Computed values

| Formula | Case | Method | Remark | Shortest Ru-Ru bond distance [Å] | Longest Ru-Ru bond distance [Å] | Ru(surface)-Br(adsorbate) bond distance [Å] |
|---|---|---|---|---|---|---|
| pristine ruthenium (0001) substrate | surface Ru atom (bonded to 9 Ru, and to Br of the adsorbate; level with the adsorbate-free surface's top heavy atom; one of 3 alike) beside reacted HBr (split into Br (on Ru) and H (on Ru)), adsorbed at a surface density of 0.99 × 10¹⁴ per cm² | r2SCAN+rVV10 | other products may be lower | 2.58 | 2.73 | 2.59 |